DFT results

LAK + Landauer transport run on S at the Σ17 (410)[001] symmetric tilt grain boundary in fcc Cu, occupying Cu lattice sites, 3.79 solutes per nm² (remark: the same calculation in r2SCAN missed its lab check on pure metals' clean boundaries; may not be converged) finished: solute contribution to the specific grain boundary resistance = 0.547 fΩ m², resistance–area product (RA) = 0.680 fΩ m², mean probability of electron backscattering at the interface = 43.5 %, area-normalized Landauer conductance = 0.6399 ×10¹⁵ S/m²
PBE0-D3(BJ) run on gaseous B(NMe2)(OiPr)2 finished: dipole moment = 0.91 D, HOMO energy level = -6.35 eV, calculated E_gap (HOMO-LUMO) = 6.13 eV, ZPE = 750.7 kJ mol⁻¹, standard entropy S° at 298 K = 513 J/(mol K), harmonic vibrational frequency of the most intense IR band = 1234 cm⁻¹
LAK on r2SCAN geometries run on amorphous phase of In-Ga-Zn-O with 1:1:4 cation stoichiometry, O atom (bonded to 1 In and 3 Zn; 2.66 Å from the defect) at an O vacancy (charge 0; the missing O was bonded to 1 In and 3 Zn; nearest metals Zn at 1.5 Å, Zn at 1.7 Å, Zn at 1.8 Å, In at 2.3 Å and Zn at 3.3 Å) (remark: such values missed their lab check; a learned potential made the glass) finished: oxygen-17 quadrupolar coupling C_Q = -1.49 MHz
r2SCAN meta-GGA run on aluminium in #225, vacancy-mediated jump of one Pt solute atom into an adjacent vacant Al site, jump vector (0, 0.5, 0.5) in fractional coordinates, jump length 2.83 Å (remark: not checked against measurements) finished: migration energy Em = 1.08 eV
RPBE//r2SCAN+rVV10 run on glassy AlOF, ligand transfer F* + Si(CH3)4 → CH3* + SiF(CH3)3, which hands CH3 to a top Al atom (originally bonded to 4 F and 2 O), lateral cell area of 1.39 nm² (remark: not checked against measurements; one site of one small amorphous model; the starting site has a lower form) finished: adsorption energy of the unreacted molecule (negative = exothermic) = 0.34 eV, E(adsorbed products) − E(separated reactants) = 1.88 eV
HISS run on a Ge dangling bond (backed by three O) with P in place of the Ge near the interface of nitrided GeO2 on Ge(001), 5.1 Å into the amorphous GeO2 from interface 1 (remark: one site in one model; shallow levels aren't counted) finished: defect charge stable across the Ge bandgap = 0.00 e
HSE06 on r2SCAN geometries run on amorphous In2O3, O atom (bonded to 4 In; 3.56 Å from the defect) at interstitial H (charge -1; as H on metal; nearest metals In at 1.8 Å, In at 2.0 Å, In at 2.8 Å, In at 3.2 Å and In at 3.3 Å) (remark: such values missed their lab check; a learned potential made the glass; usually not the lowest form at this charge; the sign means little, as η is near 1) finished: oxygen-17 quadrupolar coupling C_Q = 1.48 MHz
ωB97M-V/SMD//B3LYP-D4 run on the second transition state in the aqueous cleavage of the Si-O bond of Si(OSiH3)2(SiH3)-OSiH3 (a cluster model of silicon's native oxide) by water, 3 further explicit waters, in pure water, associative path; at this point: Si-O breaks and H transfer finished: Si–O(leaving group) Wiberg bond index = 0.38, IAO-derived charge of the silicon center = 1.50 e, IAO charge on the leaving O = -0.94 e